crystal, space group, case, functional, remark, result
Al₄Si, "I4/m, tetragonal", -, PET-MAD-S 1.6 (machine-learned potential), -, ΔH_f 0.1 eV atom⁻¹
Mg2SeI2, R-3m, "sheet, 1 layer", r²SCAN+D3(BJ), -, ionization potential 6.4 eV
Ba₆Sr₂Pd, "Fm-3m, cubic", -, DFT-PBEsol, without LO-TO splitting, highest-frequency Γ mode without LO–TO splitting 104 1/cm
LiScPdGe, "F-43m, cubic", -, DFT-PBEsol, -, compression modulus 110 GPa
TiAl₃N₄, "I4/mmm, tetragonal", "(100) slab, 10.3 Å slab", DFT (r2SCAN), -, mean distance to the closest neighbouring atom 2.005 Å; slab thickness between the outermost nuclei 8.385 Å; shortest interatomic distance 1.974 Å
Y₃Pd₂Ga, "P4/mmm, tetragonal", -, optPBE-vdW, -, average volume per atom 22 Å³ per atom
CaF₂, "Fm-3m, cubic", "O substituting for F, 12.5% O substitution", DFT (LDA), -, net spin magnetisation per cell 1 μB; largest single-site spin moment (m_max) 0.479 μB
melilite-type Sr₂MgSi₂O₇, -, -, DFT (r2SCAN), -, conduction-band effective mass 0.46 m_e
Co₃Ga₂SnGe, "C2/c, monoclinic", -, HISS, -, density of electronic states g(E) within roughly 0.4 eV on either side of the Fermi level 0.186 states/eV per atom; degree of spin polarisation around E_F -5.22 %; largest single-site spin moment (m_max) 1.210 μB
BeCdSnSiP₄, "I-4, tetragonal", -, PET-OMat-S+D3(BJ) (machine-learned potential), -, Voigt–Reuss–Hill shear modulus 41.21 GPa; E_Hill 105.2 GPa; stiffness matrix element C11 113.2 GPa; stiffness matrix element C12 57.15 GPa; stiffness matrix element C13 61.26 GPa; stiffness matrix element C33 119.7 GPa
NaSrAs, "F-43m, cubic", "(110) slab, 7.6 Å slab", optB88-vdW, -, ionization potential 3.8 eV
chalcopyrite ZnGeAs2, I-42d, "Pb substituting for Ge, 1 in 10", MACE-MPA-0 (machine-learned potential), -, substitutional energy 0.8 eV
Ti₂Rh, "I4/mmm, tetragonal", "In substituting for Rh, 20% In substitution", WC, -, density of electronic states g(E) within roughly 0.4 eV on either side of the Fermi level 0.725 states/eV per atom
RhSn₂, "I4/mcm, tetragonal", "(101) slab, 10.6 Å slab", BEEF-vdW, doubtful: it includes the strain energy of another functional's geometry, specific surface energy 0.8 J/m²
VNICl₃, -, "S substituting for Cl (site 3 of 3) in a sheet, 5.56% S substitution", DFT-PBEsol, -, theoretical occupied-unoccupied gap 0.263 eV
Ni, "R-3m, rhombohedral", "(10-11) slab, 10.5 Å slab", DFT (r2SCAN), -, magnetic moment 0.8 Bohr magnetons per atom
CsLiMgS₂, "I-4m2, tetragonal", "neutral vacancy on the Cs sublattice, 25-atom host supercell, chemical potentials taken from the elemental phases", DFT-PBEsol, -, formation energy E_f 3.8 eV
Ti2TaMo3, -, "(110) film, about 9 Å thick, with Zr for the outermost Ti", hybrid DFT (HSE06), -, theoretical E_g 0.0 eV
SrAu₂SnSe₄, "I222, orthorhombic", "(010) slab, 11.8 Å slab", hybrid DFT (HSE06), -, E_vac − E_CBM 4.0 eV
ScCu₂Zn₁₀, "P-1, triclinic", "neutral vacancy on the Cu sublattice, 26-atom host supercell, chemical potentials taken from the elemental phases", DFT (LDA), doubtful: it includes the strain energy of another functional's geometry, formation energy E_f 1.1 eV
Pt₂Ni₅, "I4/mmm, tetragonal", "(101) slab, 7.9 Å slab", DFT-PBEsol, -, specific surface energy 2.5 J/m²
CaPtGe, Imm2, "(100) surface, 8.6 Å film", DFT-PBEsol, -, WF 3.6 eV
In2Ga2Se5Te, Cm, "sheet, 1 layer", HSE06+D3(BJ), -, theoretical lowest direct bandgap 1.208 eV
α-Li₂IrO₃, -, "(010) slab, 4.2 Å slab", SevenNet-l3i5 (machine-learned potential), -, specific surface energy 1.9 J/m²